Crystal  Symmetry  System  Functional  Maximum site-projected spin moment [Bohr magnetons]  lab value
CrF2  P21/c  +1.5% uniaxial strain along [100]  PBE  4.060  unstrained CrF2 (distorted rutile, P21/c): ordered moment 4 μB (for Cr)
Li2Fe3NbO8  Cc  -  r2SCAN  4.090  -
LiCuMnO2  Pnma  -  PBE+U  4.220  -
Fe3SrGe4O12  C2, No. 5  -  PBE+U  3.750  -
VO2 (vanadium oxide)  Pnma, No. 62  -  PBE  1.035  -
LaHo3N4 (lanthanum holmium nitride)  Pm-3m, No. 221  -  HSE06+D3(BJ)  3.982  -
Li4V3GaO8  C2/m  -  r2SCAN  1.780  -
NaCoCl3 (sodium cobalt chloride)  Cmcm, No. 63  biaxially strained by +0.8% in the (001) plane  PBEsol  2.466  -